DFT results

Calculations on orthorhombic CdZn$_2$S$_3$ in C222$_1$ with r2SCAN yield a cell volume per atom of 21.3 Å³/atom.
Calculations on rhombohedral Ba$_2$Ni$_2$Ga in R$\bar{3}$m with r2SCAN+rVV10 yield a rigidity modulus of 10 GPa and a Young's modulus of elasticity of 26 GPa.
With r2SCAN, we obtain for orthorhombic Ho$_2$NiSi$_3$(111) surface in Fmmm (without spin polarization) a specific surface energy of 1.33 J m-2.
Calculations on cubic Zr$_{63}$Ru in Im$\bar{3}$m with r2SCAN yield a mass density of 6.59 g/cm³, an E$_{compound}$ − E$_{competing}$ phases of 99 meV per atom, a cohesive energy of 5.62 eV atom⁻¹ and a N(E$_F$) of 1.47 per eV per atom.